DFT results

crystal	space group	system	method	remark	result
IrIn3	No. 62	at the r2SCAN equilibrium geometry, lattice constants ordered c < a < b	r²SCAN	-	mean Fermi velocity 5.74 ×10⁵ m/s
gaseous tetrakis(ethylmethylamido)zirconium (Zr(NEtMe)4)	-	C atom (bonded to 2 H, N and C; one of 4 alike), isolated molecule	PBEsol ΔSCF on r2SCAN+rVV10 geometries	its lab check passed, but lacked some of these elements	core-level C 1s binding energy (from the vacuum level, calibrated to one measured line) 290.80 eV; core-level C 1s binding-energy shift (relative to C bonded to 4 H in gaseous CH4) -0.04 eV
amorphous indium-zinc oxide (1:3 In:Zn)	-	Zn atom (bonded to 5 O; 3.73 Å from the defect) at interstitial H (charge -1; as H on metal; nearest metals Zn at 1.7 Å, Zn at 1.7 Å, Zn at 2.6 Å, Zn at 2.6 Å and Zn at 2.7 Å)	LAK on r2SCAN geometries	such values missed their lab check; a learned potential made the glass; usually not the lowest form at this charge	quadrupole coupling C_Q of ⁶⁷Zn 9.1 MHz
amorphous Al2O3 surface bearing 7.2 OH groups per nm²	-	reaction Ru(chd)(CO)3 → Ru(chd)(CO)2* + CO (Ru(chd)(CO)3 = tricarbonyl(1,3-cyclohexadiene)ruthenium), cell footprint 1.11 nm²	rev-vdW-DF2//r2SCAN+rVV10	r2SCAN+rVV10 missed its lab check on barriers; one patch of a glass that a learned potential made; other bonds change too; the slab has a lower form	activation barrier (from the adsorbed state) 1.48 eV; transition-state energy (relative to the separated reactants) 0.69 eV
reaction VCl4(g) + e⁻ → VCl3(g) + Cl⁻(g)	-	-	PBE0-D3(BJ)//ωB97X-D3(BJ)	not checked against measurements	thermochemical threshold energy at 0 K -0.50 eV
gallium mononitride (GaN)	-	substitutional Pd impurity at the Ga site (PdGa), M_tot = 3 μ_B at q = 0, M_tot = 2 μ_B at q = -1	DD-r2SCAN	such values missed their lab check	emission width at 0 K (electron capture at charge 0) 0.40 eV; emission width at 0 K (hole capture at charge -1) 0.38 eV
reaction Ru(CH3C(CH2)CC(CH2)CH3)(EtCp)* → Ru(EtCp)* + CH3C(CH2)CC(CH2)CH3* on Ru(10-11)	-	-	harmonic transition-state theory on rev-vdW-DF2	this method missed its lab check on barriers	log10 of the forward rate constant in s⁻¹ (200 °C) 10.0; log10 of the forward rate constant in s⁻¹ (300 °C) 10.6; log10 of the forward rate constant in s⁻¹ (400 °C) 11.0; log10 of the backward rate constant in s⁻¹ (300 °C, per site at unit coverages) 3.7
ZrO2:Sc,F (P21/c monoclinic) with 3.12% cation-site Sc and 1.56% anion-site F	-	cell and ions relaxed to zero stress, single Zr31ScO63F SQS cell	r²SCAN	not checked against measurements	energy relative to the polar Pca21 phase -49.1 meV per formula unit
elemental silicon (Si)	No. 227	under (111)[1-10] shear, all other stress components relaxed	r²SCAN	-	volume change (at 21% shear strain) -1.6 %; volume change (at 24.5% shear strain) -2.3 %; volume change (at 28% shear strain) -3.1 %; volume change (at 31.5% shear strain) -4.0 %; volume change (at 35% shear strain) -5.1 %
cubic yttrium sesquioxide	No. 206	substitutional Zr impurity at the Y site (ZrY), charge +1, on the Y site with 6 O at 2.25 to 2.33 Å, atom: O with 1 Zr at 2.11 Å and 3 Y at 2.32 to 2.39 Å, 2.1 Å from the defect	HSE06 ΔSCF on r2SCAN geometries	such values missed their lab check	core-level O 1s binding-energy shift (relative to the perfect crystal) 0.63 eV
TaIr	No. 51	crystal structure from r²SCAN, cell edges b, c, a in order of increasing length	HSE06 + Boltzmann transport with a constant mean free path	the same calculation in r2SCAN missed its lab check	apparent carrier density from the size of the mean Hall coefficient at 295 K 31.0 ×10²² cm⁻³; Hall mobility at 295 K per nm of mean free path 0.222 cm²/(V s)
acid attack by aqueous H3O⁺ on the silicon nitride model cluster Si(NH2)2(OH)-NH2 with hydrolysis of its Si–N bond	-	with 3 extra explicit water molecules and 1 M etchant, via an associative route	DLPNO-CCSD(T)/CBS//B3LYP-D4 plus ωB97M-V/SMD solvation	this method missed its lab check	Gibbs energy of the reactant complex relative to the separated reactants (25 °C) -21.6 kJ/mol; Gibbs energy of the first transition state relative to the separated reactants (Si-O forms, 25 °C) 1.5 kJ/mol; Gibbs energy of the second transition state relative to the separated reactants (3 H transfers, 25 °C) 0.7 kJ/mol; Gibbs energy of the second intermediate relative to the separated reactants (adduct, 25 °C) -84.9 kJ/mol; Gibbs energy of the third transition state relative to the separated reactants (Si-N breaks, 25 °C) -47.5 kJ/mol; Gibbs energy of the product complex relative to the separated reactants (25 °C) -130.8 kJ/mol
gaseous Nb(OH)3	-	name: trihydroxoniobium	ωB97M-V//ωB97X-D3(BJ)	a ground state's spin is unsure	Nb 4d share of the orbital emptied by vertical ionization 68 %; Nb 5s share of the orbital emptied by vertical ionization 27 %; root-mean-square radius of the orbital emptied by vertical ionization 1.5 Å
β-trisilicon tetranitride	-	substitutional Y impurity at the Si site (YSi), q = -1, defect density 1×10²⁰ cm⁻³, without phonon-carrier scattering, orientational average	r2SCAN + T-matrix and Boltzmann transport	this method missed its lab check on dopants that give free carriers; the defect's scattering is probably a little low; this method makes the pure crystal's conductivity far too high; a defect's relative effect may be much too large	reduction of the lattice thermal conductivity at 300 K 73 %
amorphous InGaZnO4 of low density (5.24 g/cm³)	-	O atom (neighbours Zn at 1.83 Å (which has 4 O), Zn at 1.95 Å (4 O), In at 2.13 Å (5 O); 2.4 Å from the defect) at interstitial H (charge -1; as H on metal; nearest metals In at 1.8 Å, In at 1.9 Å, Zn at 2.8 Å, Zn at 3.0 Å and Zn at 3.3 Å)	r²SCAN	not checked against measurements; a learned potential made the glass; usually not the lowest form at this charge; includes a lasting rearrangement of the glass; without the cell's charged background, about 0.2 eV higher per unit of positive charge; with the core hole its sign may differ	initial-state O 1s binding-energy shift (relative to its element's mean in the defect-free film) -0.82 eV; initial-state O 1s binding-energy shift (relative to the same atom without the defect) -0.51 eV
rutile-phase TiO2 with 1 substitutional Zr on the Ti sublattice per 8-formula-unit supercell	-	epitaxial (110) film fully strained on a RuO2 substrate, C2 phase, parent rutile axes a ≤ b	DFT-LDA	not checked against measurements; functionals give different space groups; for one orientation of the dopants; undoped rutile TiO2 comes out much too soft; includes local shifts around the defects	mean polar displacement of Ti along a 0.013 Å; mean polar displacement of Ti along b 0.013 Å; mean polar displacement of Ti along c 0.000 Å